* gas-phase reaction Ag(NEtMe) → Ag(NHMe) + C2H4: ωB97M-V//PBE0-D3(BJ) (remark: not checked against measurements) reaction enthalpy at 298 K 83.0 kJ/mol, Gibbs energy of reaction at 298 K and 1 bar 35 kJ/mol, Gibbs energy of reaction at 500 K and 1 bar 1 kJ/mol, Gibbs energy of reaction at 700 K and 1 bar -31 kJ/mol
* gas-phase reaction Ru(EtCp)(dmpd) → Ru(EtCp) + dmpd, dmpd: 2,4-dimethylpentadienyl: RPBE//PBE0-D3(BJ) (remark: not checked against measurements) reaction enthalpy at 298 K 412.6 kJ/mol
* gas-phase reaction WF6 + Si(OH)(OSiH3)3 → W(OSi(OSiH3)3)F5 + HF, second reactant: a molecular model of a lone silanol; surface modeled: silica: r²SCAN-D4//ωB97X-D3(BJ) (remark: not checked against measurements) reaction enthalpy at 298 K -7.0 kJ/mol
* formation of SiH3SiH2 and H2 from Si2H6 and a free H atom via gas-phase abstraction: r²SCAN-D4//ωB97X-D3(BJ) reaction enthalpy at 298 K -73.6 kJ/mol
* gas-phase reaction Rh(cod)Cp → Rh(cod) + Cp, cod: 1,5-cyclooctadiene: optB88-vdW//PBE0-D3(BJ) (remark: not checked against measurements) reaction enthalpy at 298 K 371.7 kJ/mol
* the gas-phase reaction AlHMe2 + H2O → AlMe2(OH) + H2: ωB97M-V//PBE0-D3(BJ) (remark: not checked against measurements) reaction enthalpy at 298 K -130.5 kJ/mol, Gibbs energy of reaction at 298 K and 1 bar -124 kJ/mol, Gibbs energy of reaction at 500 K and 1 bar -120 kJ/mol, Gibbs energy of reaction at 700 K and 1 bar -117 kJ/mol
* gas-phase reaction Al(CH3)2I → Al(CH2)I + CH4: ωB97M(2)//PBE0-D3(BJ) (remark: not checked against measurements) reaction enthalpy at 298 K 284.6 kJ/mol
* gas-phase reaction PH2(tBu) + H2O → PH(tBu)(OH) + H2: ωB97M(2)//PBE0-D3(BJ) (remark: not checked against measurements) reaction enthalpy at 298 K 7.9 kJ/mol
* protolytic elimination of H2 from GeH4 + HCl to form GeH3Cl in the gas phase: PW6B95-D3(BJ)//ωB97X-D3(BJ) reaction enthalpy at 298 K -56.5 kJ/mol
* gas-phase reaction CH3CH(CH3)CH(CH3)CH3 → 2 CH3CHCH3: rev-vdW-DF2//PBE0-D3(BJ) (remark: not checked against measurements) reaction enthalpy at 298 K 328.1 kJ/mol
* the gas-phase reaction Pb(NEt2)4 → PbH(NEt2)3 + EtN=CHMe: r²SCAN-D4//PBE0-D3(BJ) (remark: not checked against measurements) reaction enthalpy at 298 K 59.0 kJ/mol
* gas-phase reaction Ru(CH2CHCH2)2(cod) → Ru(CH2CHCH2)2 + cod, cod: 1,5-cyclooctadiene: PBE0-D3(BJ) (remark: not checked against measurements; a ground state's spin is unsure) reaction enthalpy at 298 K 232.4 kJ/mol, reaction entropy at 298 K and 1 bar 236 J/(mol K)
* gas-phase reaction SiHMe(OEt)2 + H2O → SiHMe(OH)(OEt) + EtOH: r²SCAN-D4//PBE0-D3(BJ) (remark: not checked against measurements) reaction enthalpy at 298 K 3.6 kJ/mol
* the gas-phase reaction MoOF4 + B(OH)(OSiH3)2 → MoO(OB(OSiH3)2)F3 + HF, second reactant: a molecular model of boron's hydroxyl; surface modeled: silica: ωB97M-V//ωB97X-D3(BJ) (remark: not checked against measurements; the new group bends back onto the metal, which a surface may not allow) reaction enthalpy at 298 K 8.0 kJ/mol, Gibbs energy of reaction at 100 °C and 1 bar 20.7 kJ/mol, Gibbs energy of reaction at 200 °C and 1 bar 25.1 kJ/mol, Gibbs energy of reaction at 300 °C and 1 bar 29.4 kJ/mol, Gibbs energy of reaction at 400 °C and 1 bar 33.8 kJ/mol
* gas-phase reaction Al(CH3CH(CH2)CH3)2(EtCp) → Al(CH3CH(CH2)CH3)2 + EtCp: RPBE//PBE0-D3(BJ) (remark: not checked against measurements) reaction enthalpy at 298 K 249.6 kJ/mol
* gas-phase reaction Al(CH3CH(CH2)CH3)2(MeCp) → AlH(CH3CH(CH2)CH3)(MeCp) + CH3C(CH2)CH3: r²SCAN-D4//PBE0-D3(BJ) (remark: the same calculation in ωB97M-V missed its lab check) reaction enthalpy at 298 K 100.5 kJ/mol
* the gas-phase reaction Zr(CH3O)(MeCp)2(CH3) → Zr(CH3O)(MeCp)(CH3) + MeCp: r²SCAN+rVV10//PBE0-D3(BJ) (remark: not checked against measurements) reaction enthalpy at 298 K 369.5 kJ/mol
* gas-phase reaction Al(Me-amd)I2 → Al(Me-amd)I + I, Me-amd: N,N'-dimethylacetamidinate: PBE0-D3(BJ) (remark: not checked against measurements) reaction enthalpy at 298 K 353.7 kJ/mol, reaction entropy at 298 K and 1 bar 141 J/(mol K)
* gas-phase reaction Si(nPr)4 → SiH(nPr)3 + propene: ωB97M(2)//PBE0-D3(BJ) (remark: not checked against measurements) reaction enthalpy at 298 K 119.3 kJ/mol
* gas-phase ligand exchange between Si(OCH3)4 and SiH2Cl2 to form SiCl(OCH3)3 and SiH2ClOCH3: ωB97M-V//ωB97X-D3(BJ) (remark: not checked against measurements) reaction enthalpy at 298 K -4.8 kJ/mol, Gibbs energy of reaction at 100 °C and 1 bar -9.8 kJ/mol, Gibbs energy of reaction at 200 °C and 1 bar -11.5 kJ/mol, Gibbs energy of reaction at 300 °C and 1 bar -13.2 kJ/mol, Gibbs energy of reaction at 400 °C and 1 bar -15.0 kJ/mol
* gas-phase oxidative addition MoCp2 + CH3OH → MoH(CH3O)Cp2: ωB97M-V//ωB97X-D3(BJ) (remark: this method missed its lab check on transition metals' reaction enthalpies) reaction enthalpy at 298 K -76.9 kJ/mol, Gibbs energy of reaction at 100 °C and 1 bar -3.5 kJ/mol, Gibbs energy of reaction at 200 °C and 1 bar 15.7 kJ/mol, Gibbs energy of reaction at 300 °C and 1 bar 34.7 kJ/mol, Gibbs energy of reaction at 400 °C and 1 bar 53.5 kJ/mol
* ligand-exchange reaction Ni(tmeda)Cl2(g) + BH3(g) → NiH(tmeda)Cl(g) + BH2Cl(g), tmeda: tetramethylethylenediamine: ωB97M-V//ωB97X-D3(BJ) (remark: not checked against measurements; a ground state's spin is unsure) reaction enthalpy at 298 K 69.6 kJ/mol, Gibbs energy of reaction at 100 °C and 1 bar 60.8 kJ/mol, Gibbs energy of reaction at 200 °C and 1 bar 58.4 kJ/mol, Gibbs energy of reaction at 300 °C and 1 bar 56.0 kJ/mol, Gibbs energy of reaction at 400 °C and 1 bar 53.6 kJ/mol
* the gas-phase reaction CH3NH2 → CH2NH2 + H: ωB97M(2)//PBE0-D3(BJ) (remark: not checked against measurements) reaction enthalpy at 298 K 387.5 kJ/mol
* gas-phase reaction Al(N(CH3)2)(CH3)2 → AlH(CH3)2 + CH3NCH2: optB88-vdW//PBE0-D3(BJ) (remark: the same calculation in ωB97M-V missed its lab check) reaction enthalpy at 298 K 178.1 kJ/mol
* gas-phase ligand exchange between MoF6 and Si2H6 to form MoHF5 and SiH3SiH2F: CCSD(T)//ωB97X-D3(BJ) (remark: not checked against measurements) reaction enthalpy at 298 K -7.5 kJ/mol
* gas-phase reaction Ir(MeCp)(chd) → IrH(chd) + cyclo[C(CH2)CHCHCHCH], chd: 1,3-cyclohexadiene: optB88-vdW//PBE0-D3(BJ) (remark: not checked against measurements) reaction enthalpy at 298 K 318.6 kJ/mol
* gas-phase reaction Mg(NMe2)2 + NH3 → Mg(NH2)(NMe2) + HNMe2: r²SCAN-D4//PBE0-D3(BJ) (remark: not checked against measurements) reaction enthalpy at 298 K -10.5 kJ/mol
* gas-phase reaction CH3CH2CH2N(CH3)CH3 → CH3N(CH2)CH3 + C2H5: ωB97M(2)//PBE0-D3(BJ) (remark: not checked against measurements) reaction enthalpy at 298 K 338.6 kJ/mol
* gas-phase reaction TiCl4 + C6H5OH → Ti(OC6H5)Cl3 + HCl, second reactant: a molecular model of a phenolic hydroxyl; surface modeled: an oxidised carbon mask, or a resist: PBE0-D3(BJ)//ωB97X-D3(BJ) (remark: not checked against measurements) reaction enthalpy at 298 K -8.8 kJ/mol
* gas-phase reaction Co(iPr-amd)2 + H2 → CoH(iPr-amd) + HiPr-amd, iPr-amd: N,N'-diisopropylacetamidinato: ωB97M(2)//PBE0-D3(BJ) (remark: not checked against measurements) reaction enthalpy at 298 K 146.8 kJ/mol
* the gas-phase reaction TiCl3 → TiCl2 + Cl: r²SCAN-D4//PBE0-D3(BJ) reaction enthalpy at 298 K 455.6 kJ/mol
* gas-phase reaction Ru(C6H6) + Si(OH)(NH2)3 → RuH(OSi(NH2)3)(C6H6), second reactant: a molecular model of a silanol on nitride; surface modeled: silicon nitride: ωB97M-V//ωB97X-D3(BJ) (ωB97X-V for some structures) (remark: not checked against measurements) reaction enthalpy at 298 K -145.1 kJ/mol, Gibbs energy of reaction at 100 °C and 1 bar -75.7 kJ/mol, Gibbs energy of reaction at 200 °C and 1 bar -55.9 kJ/mol, Gibbs energy of reaction at 300 °C and 1 bar -36.0 kJ/mol, Gibbs energy of reaction at 400 °C and 1 bar -16.1 kJ/mol